{"formula": "a-InGaZnO4 (cooling rate 270 K/ps)", "case": "O atom (bonded to 1 In and 3 Ga at 1.92 to 2.54 Å), quenched sample no. 4, free of defects", "xc": "LAK on r²SCAN geometries", "remark": "such values missed their lab check; a learned potential made the glass", "oxygen-17 quadrupolar coupling C_Q [MHz]": 2.19}
{"formula": "amorphous mixed oxide of indium, gallium and zinc in the atomic proportions 3:1:2", "case": "O atom (bonded to 4 In at 2.16 to 2.23 Å), quenched sample no. 6, free of defects", "xc": "r²SCAN with semicore states", "remark": "such values missed their lab check; a learned potential made the glass", "oxygen-17 quadrupolar coupling C_Q [MHz]": 2.85}